DFT results

When Bi2Ta3S6 [P6_3/mcm, hexagonal] (r²SCAN geometry) is calculated with r²SCAN with spin–orbit coupling + Boltzmann transport with a constant relaxation time (remark: the same calculation in r2SCAN missed its lab check on Hall coefficients for a constant mean free path), the 295 K ordinary Hall coeff. (low field, B along a, − for electrons, + for holes) is 15.0 ×10⁻¹⁰ m³/C, the low-field ordinary Hall coefficient RH at 295 K for B ∥ c is 16.3 ×10⁻¹⁰ m³/C and the orientation-averaged normal Hall coefficient at 295 K (low field, negative for n-type conduction) is 15.4 ×10⁻¹⁰ m³/C.
We ran PBEsol + Boltzmann transport with a constant mean free path on LaMg2Ni [Cmcm, orthorhombic] (r²SCAN meta-GGA geometry, axes labelled b, c, a from longest to shortest) (remark: the same calculation in r2SCAN missed its lab check; a component's sign depends on the scattering that is assumed; so anisotropic that a polycrystal's value can lie far from the mean) and found that its 295 K ordinary Hall coeff. (low field, B along a, − for electrons, + for holes) is 8.05 ×10⁻¹⁰ m³/C, its ordinary low-field Hall coefficient RH for B ∥ b at 295 K (negative for electrons) is 0.002 ×10⁻¹⁰ m³/C, its low-field ordinary Hall coefficient RH at 295 K for B ∥ c is -4.48 ×10⁻¹⁰ m³/C and its orientation-averaged normal Hall coefficient at 295 K (low field, negative for n-type conduction) is 1.19 ×10⁻¹⁰ m³/C.
We ran HSE06 + Boltzmann transport with a constant mean free path on LaMgCu2 [P63/mmc] (r2SCAN structure) (remark: the same calculation in r2SCAN missed its lab check; so anisotropic that a polycrystal's value can lie far from the mean) and found that its 295 K ordinary Hall coeff. (low field, B along a, − for electrons, + for holes) is 2.37 ×10⁻¹⁰ m³/C, its low-field ordinary Hall coefficient RH at 295 K for B ∥ c is -0.670 ×10⁻¹⁰ m³/C and its orientation-averaged normal Hall coefficient at 295 K (low field, negative for n-type conduction) is 1.36 ×10⁻¹⁰ m³/C.
When LuCuSi [P6_3/mmc, hexagonal] (r²SCAN geometry) is calculated with r²SCAN + Boltzmann transport with a constant relaxation time (remark: this method missed its lab check on Hall coefficients for a constant mean free path; the mean Hall coefficient's sign depends on the scattering that is assumed), the 295 K ordinary Hall coeff. (low field, B along a, − for electrons, + for holes) is 11.3 ×10⁻¹⁰ m³/C, the low-field ordinary Hall coefficient RH at 295 K for B ∥ c is 10.9 ×10⁻¹⁰ m³/C and the orientation-averaged normal Hall coefficient at 295 K (low field, negative for n-type conduction) is 11.1 ×10⁻¹⁰ m³/C.
We ran r²SCAN + Boltzmann transport with a constant relaxation time on YMgCu4 [F-43m, cubic] (r²SCAN geometry) (remark: this method missed its lab check on Hall coefficients for a constant mean free path) and found that its ordinary RH (295 K, B → 0) is -1.08 ×10⁻¹⁰ m³/C.
We ran r²SCAN + Boltzmann transport with a constant relaxation time on Hf3AlN [Cmcm, orthorhombic] (r²SCAN meta-GGA geometry, axes labelled b, c, a from longest to shortest) (remark: this method missed its lab check on Hall coefficients for a constant mean free path; so anisotropic that a polycrystal's value can lie far from the mean) and found that its 295 K ordinary Hall coeff. (low field, B along a, − for electrons, + for holes) is 15.0 ×10⁻¹⁰ m³/C, its ordinary low-field Hall coefficient RH for B ∥ b at 295 K (negative for electrons) is 0.681 ×10⁻¹⁰ m³/C, its low-field ordinary Hall coefficient RH at 295 K for B ∥ c is -2.47 ×10⁻¹⁰ m³/C and its orientation-averaged normal Hall coefficient at 295 K (low field, negative for n-type conduction) is 4.39 ×10⁻¹⁰ m³/C.
We ran LAK + Boltzmann transport with a constant relaxation time on orthorhombic perovskite SrNbO3 (r²SCAN meta-GGA geometry, axes labelled b, c, a from longest to shortest) (remark: the same calculation in r2SCAN missed its lab check on Hall coefficients for a constant mean free path) and found that its 295 K ordinary Hall coeff. (low field, B along a, − for electrons, + for holes) is -3.03 ×10⁻¹⁰ m³/C, its ordinary low-field Hall coefficient RH for B ∥ b at 295 K (negative for electrons) is -2.94 ×10⁻¹⁰ m³/C, its low-field ordinary Hall coefficient RH at 295 K for B ∥ c is -3.01 ×10⁻¹⁰ m³/C and its orientation-averaged normal Hall coefficient at 295 K (low field, negative for n-type conduction) is -2.99 ×10⁻¹⁰ m³/C.
When KCu2Se2 [I4/mmm] (r2SCAN structure) is calculated with r²SCAN with spin–orbit coupling + Boltzmann transport with a constant mean free path (remark: the same calculation in r2SCAN missed its lab check; so anisotropic that a polycrystal's value can lie far from the mean), the 295 K ordinary Hall coeff. (low field, B along a, − for electrons, + for holes) is 5.91 ×10⁻¹⁰ m³/C, the low-field ordinary Hall coefficient RH at 295 K for B ∥ c is 2.67 ×10⁻¹⁰ m³/C and the orientation-averaged normal Hall coefficient at 295 K (low field, negative for n-type conduction) is 4.83 ×10⁻¹⁰ m³/C.
We ran PBEsol + Boltzmann transport with a constant relaxation time on TaNiP [Pnma, orthorhombic] (r²SCAN meta-GGA geometry, axes labelled c, a, b from longest to shortest) (remark: the same calculation in r2SCAN missed its lab check on Hall coefficients for a constant mean free path) and found that its 295 K ordinary Hall coeff. (low field, B along a, − for electrons, + for holes) is 7.60 ×10⁻¹⁰ m³/C, its ordinary low-field Hall coefficient RH for B ∥ b at 295 K (negative for electrons) is 23.4 ×10⁻¹⁰ m³/C, its low-field ordinary Hall coefficient RH at 295 K for B ∥ c is -15.9 ×10⁻¹⁰ m³/C and its orientation-averaged normal Hall coefficient at 295 K (low field, negative for n-type conduction) is 5.05 ×10⁻¹⁰ m³/C.
We ran r²SCAN + Boltzmann transport with a constant relaxation time on Lu4PdGa12 [Im-3m, cubic] (r²SCAN geometry) (remark: this method missed its lab check on Hall coefficients for a constant mean free path) and found that its ordinary RH (295 K, B → 0) is 1.46 ×10⁻¹⁰ m³/C.
We ran LAK + Boltzmann transport with a constant relaxation time on SnNbS2 [P6_3/mmc, hexagonal] (r²SCAN geometry) (remark: the same calculation in r2SCAN missed its lab check on Hall coefficients for a constant mean free path; the mean Hall coefficient's sign depends on the scattering that is assumed; so anisotropic that a polycrystal's value can lie far from the mean) and found that its 295 K ordinary Hall coeff. (low field, B along a, − for electrons, + for holes) is 1.58 ×10⁻¹⁰ m³/C, its low-field ordinary Hall coefficient RH at 295 K for B ∥ c is -0.678 ×10⁻¹⁰ m³/C and its orientation-averaged normal Hall coefficient at 295 K (low field, negative for n-type conduction) is 0.830 ×10⁻¹⁰ m³/C.
We ran r²SCAN + Boltzmann transport with a constant relaxation time on LaNi2B2C [I4/mmm] (r2SCAN structure) (remark: this method missed its lab check on Hall coefficients for a constant mean free path; a component's sign depends on the scattering that is assumed) and found that its 295 K ordinary Hall coeff. (low field, B along a, − for electrons, + for holes) is -0.965 ×10⁻¹⁰ m³/C, its low-field ordinary Hall coefficient RH at 295 K for B ∥ c is -0.342 ×10⁻¹⁰ m³/C and its orientation-averaged normal Hall coefficient at 295 K (low field, negative for n-type conduction) is -0.757 ×10⁻¹⁰ m³/C.
We ran r²SCAN + Boltzmann transport with a constant mean free path on L12 YPd3 [Pm-3m, cubic] (r²SCAN geometry) (remark: this method missed its lab check) and found that its ordinary RH (295 K, B → 0) is 1.36 ×10⁻¹⁰ m³/C.
When Ni4Au2Si7 [C2/m] (r2SCAN structure, axes b < c < a) is calculated with HSE06 + Boltzmann transport with a constant relaxation time (remark: the same calculation in r2SCAN missed its lab check on Hall coefficients for a constant mean free path; so anisotropic that a polycrystal's value can lie far from the mean), the orientation-averaged normal Hall coefficient at 295 K (low field, negative for n-type conduction) is 7.91 ×10⁻¹⁰ m³/C.
When Laves phase CsBi2 (r²SCAN geometry) is calculated with HSE06 + Boltzmann transport with a constant mean free path (remark: the same calculation in r2SCAN missed its lab check; without dispersion, so weakly bound layers or chains may lie too far apart), the ordinary RH (295 K, B → 0) is -0.430 ×10⁻¹⁰ m³/C.
We ran r²SCAN with spin–orbit coupling + Boltzmann transport with a constant relaxation time on LiLaGe2 [Pnma, orthorhombic] (r²SCAN meta-GGA geometry, axes labelled c, a, b from longest to shortest) (remark: the same calculation in r2SCAN missed its lab check on Hall coefficients for a constant mean free path; so anisotropic that a polycrystal's value can lie far from the mean) and found that its 295 K ordinary Hall coeff. (low field, B along a, − for electrons, + for holes) is -13.0 ×10⁻¹⁰ m³/C, its ordinary low-field Hall coefficient RH for B ∥ b at 295 K (negative for electrons) is -8.03 ×10⁻¹⁰ m³/C, its low-field ordinary Hall coefficient RH at 295 K for B ∥ c is 0.022 ×10⁻¹⁰ m³/C and its orientation-averaged normal Hall coefficient at 295 K (low field, negative for n-type conduction) is -7.02 ×10⁻¹⁰ m³/C.